monoclinic ZrSn2S2Te2Se2 in #12 by rev-vdW-DF2 => ρ 5.366 g/cc, nearest-neighbor distance averaged over all atoms 2.707 Å, lattice constant a 14.04 Å, b 3.768 Å, unit-cell parameter c 9.847 Å, cell angle beta (conventional cell) 106.7 degrees
Hf4MoGe3 in I4/mcm by r2SCAN meta-GGA => ρ 11.93 g/cc, nearest-neighbor distance averaged over all atoms 2.710 Å, lattice constant a 10.42 Å, unit-cell parameter c 5.272 Å, ⟨d_NN⟩ (Hf site, 15-fold coordination) 3.107 Å
rhombohedral Zr2V2C3N in #166 by r2SCAN meta-GGA => ρ 6.463 g/cc, nearest-neighbor distance averaged over all atoms 2.185 Å, lattice constant a 3.160 Å, unit-cell parameter c 29.80 Å, ⟨d_NN⟩ (Zr site, 6-fold coordination) 2.270 Å
orthorhombic aluminum nitride in #42 by rVV10 => ρ 2.673 g/cc, nearest-neighbor distance averaged over all atoms 1.816 Å, lattice constant a 3.234 Å, b 5.938 Å, unit-cell parameter c 5.304 Å, ⟨d_NN⟩ (Al site, 3-fold coordination) 1.819 Å; vs measured: AlN (hexagonal, P63mc): density = 3.255 g/cm³ (298 K)
trigonal Ti4SeTe7 in #156 by r2SCAN+rVV10 => ρ 5.878 g/cc, nearest-neighbor distance averaged over all atoms 2.755 Å, lattice constant a 3.729 Å, unit-cell parameter c 27.29 Å, ⟨d_NN⟩ (Ti site, 6-fold coordination) 2.766 Å
monoclinic V2Te in #12 by DFT (PBEsol) => ρ 7.490 g/cc, nearest-neighbor distance averaged over all atoms 2.573 Å, lattice constant a 13.80 Å, b 3.328 Å, unit-cell parameter c 8.867 Å, cell angle beta (conventional cell) 91.41 degrees
tetragonal Rh5Cu4 in #139 by r2SCAN meta-GGA => ρ 10.95 g/cc, nearest-neighbor distance averaged over all atoms 2.618 Å, lattice constant a 7.895 Å, unit-cell parameter c 3.739 Å, ⟨d_NN⟩ (Cu site, 12-fold coordination) 2.634 Å
PdHg6 in R-3m by r2SCAN meta-GGA => ρ 10.76 g/cc, nearest-neighbor distance averaged over all atoms 2.814 Å, lattice constant a 4.515 Å, unit-cell parameter c 34.35 Å, average first-shell bond length around the Hg site 3.590 Å